Compound, Symmetry, Functional, Hydrogenic donor ionization energy ED [meV], Donor Bohr radius [Å], ε_static (point-charge screening)
Ag2In2SeS3, "C2, monoclinic", r2SCAN+rVV10, 16.1, 44.5, 10.0
TlSnSbO6, "P312, trigonal", DFT-r2SCAN, 12.81, 39.7, 14.1
ZnAlSbTe, "R3m, rhombohedral", DFT-r2SCAN, 16.2, 39.7, 11.2
lanthanum lutetium gallium garnet, "Ia-3d, cubic", DFT-r2SCAN, 36.85, 12.9, 15.0
SrGeN2, "I-42d, tetragonal", DFT-r2SCAN, 23.99, 20.9, 14.3
ordered Ga1.125Al0.875O3, "P1, triclinic", DFT-r2SCAN, 31.9, 16.4, 13.6
In2Se2S, I41/amd, r2SCAN+rVV10, 10.9, 49.7, 13.3
Ag2HgGeS4, "I-42m, tetragonal", DFT-r2SCAN, 8.5, 61.0, 13.9
Zn3SeS2, "I-4m2, tetragonal", DFT-r2SCAN, 31.9, 25.3, 8.9
Ba2CaB6O12, "R-3, rhombohedral", DFT-r2SCAN, 235.36, 4.7, 7.2
Mg3Si2Te6, "P-31c, trigonal", r2SCAN+rVV10, 24.1, 23.8, 12.5
LiBiS2, "C2/c, monoclinic", r2SCAN+rVV10, 0.5, 134.5, 120.0
SnGe2O4, "P42/mbc, tetragonal", DFT-r2SCAN, 44.0, 12.7, 12.9
Mg3BeAl4Si4C9, "Cmcm, orthorhombic", DFT (LDA), 11.7, 28.3, 22.0
HgZn4BeTe6, P-421m, r2SCAN+rVV10, 17.1, 36.5, 11.5
Zn2AlSbSe2, "Imm2, orthorhombic", DFT-r2SCAN, 15.9, 42.2, 10.7
Mg8Ta3NbN12, P1, DFT-r2SCAN, 6.3, 29.8, 38.4
Ga2GeS, "I-42d, tetragonal", DFT-r2SCAN, 5.1, 92.0, 15.3
InAlSe2, Pnma, r2SCAN+rVV10, 45.1, 8.9, 17.6
Zn4In3GaAs4Te4, "P1, triclinic", r2SCAN+rVV10, 5.5, 100.7, 13.1
LaInSe2, R-3m, DFT-r2SCAN, 31.5, 7.9, 29.9
CdBeSe2, "I-42d, tetragonal", r2SCAN+rVV10, 31.2, 24.7, 9.3
Y2Ge3Te6, "C2/m, monoclinic", r2SCAN+rVV10, 2.3, 70.7, 43.2
ordered Mg0.25Cd0.75S, "Pm-3m, cubic", r2SCAN+rVV10, 6.3, 46.8, 24.4